{"compound": "Ta₂C", "space_group": "P3̄m1, No. 164", "system": "Ta-site Cr (Cr_Ta), chemical potentials bounded by the elemental phases or spontaneous vacancy formation, competing compounds not considered", "method": "r2SCAN", "remark": "not checked against measurements", "defect formation energy of dissolved Cr, Ta-rich chemical potentials, bulk Cr reference [eV]": 1.67, "defect formation energy of dissolved Cr, C-rich chemical potentials, bulk Cr reference [eV]": 0.57}